| crystal | system | functional | remark | direction-averaged optical permittivity |
|---|---|---|---|---|
| ZrO₂ in the tetragonal P42/nmc structure with Mg replacing 6.25% of the cations, charge-balanced by vacancies on 3.12% of the O sites | +2% biaxial strain relative to the polar phase's (001) plane, lowest-energy orientation for this phase, one Zr₃₀Mg₂O₆₂ SQS cell | r²SCAN+rVV10 | not checked against measurements; the tetragonal cell is distorted, and is tetragonal only on average; the cell is held, and may deform if free | 4.88 |
| ZrO₂ in the tetragonal P42/nmc structure with Y replacing 12.5% of the cations, charge-balanced by vacancies on 3.12% of the O sites | +2% biaxial strain relative to the polar phase's (001) plane, lowest-energy orientation for this phase, one Zr₂₈Y₄O₆₂ SQS cell | r²SCAN+rVV10 | not checked against measurements; the tetragonal cell is distorted, and is tetragonal only on average | 4.82 |
| tetragonal (P42/nmc) ZrO2 with Ga on 3.12% of the cation sites and F on 1.56% of the anion sites | stress-free, one quasi-random Zr31GaO63F cell | GGA-PBEsol | not checked against measurements | 5.50 |
| monoclinic (P21/c) ZrO2 with N on 1.56% of the anion sites and F on 1.56% of the anion sites | fully relaxed Zr₃₂O₆₂NF supercell | GGA-PBEsol | not checked against measurements | 5.32 |
| t-phase (P42/nmc) Hf₀.₅Zr₀.₅O₂ with Sn dopants on 6.25% of cation sites and non-charge-compensating vacancies on 3.12% of O sites | zero external stress, random alloy modelled by one Hf₁₅Zr₁₅Sn₂O₆₂ SQS | r²SCAN | not checked against measurements; the tetragonal cell is distorted, and is tetragonal only on average | 5.04 |
| tetragonal (P42/nmc) Hf0.5Zr0.5O2 with Mg on 6.25% of the cation sites and compensating vacancies on 3.12% of the O sites | clamped to the polar phase's (001) plane at -2% biaxial strain, in its own lowest orientation, one quasi-random Hf15Zr15Mg2O62 cell | r²SCAN+rVV10 | not checked against measurements; the tetragonal cell is distorted, and is tetragonal only on average | 4.79 |
| Pca2₁ ZrO₂ with 6.25% Ba on cation sites, compensated by vacancies on 3.12% of O sites | zero external stress, random alloy modelled by one Zr₃₀Ba₂O₆₂ SQS | LDA | not checked against measurements | 5.42 |
| ZrO₂ in the tetragonal P42/nmc structure with Gd replacing 6.25% of the cations, charge-balanced by vacancies on 1.56% of the O sites | +3% biaxial strain relative to the polar phase's (001) plane, lowest-energy orientation for this phase, one Zr₃₀Gd₂O₆₃ SQS cell | r²SCAN+rVV10 | not checked against measurements; the tetragonal cell is distorted, and is tetragonal only on average | 4.82 |